DFT results

Compound  Symmetry  Case  Functional  Electron affinity [eV]
SnCdAsSb  No. 9  (010) surface plane, 13.4 Å film  r2SCAN meta-GGA  4.33
Ba2SeTe  No. 59  (010) surface plane, 16.9 Å film  DFT-LDA  2.92
LiPoO2Br  P21/m  (001) surface, 14.3 Å film  SG4  3.82
chalcopyrite SnCdSb2  -  (110) surface plane, 9.2 Å film  HISS+SOC  4.29